DFT results

When orthorhombic Ag2SiO3 [P2_12_12_1] is calculated with B3LYP, the calculated energy gap is 2.4 eV.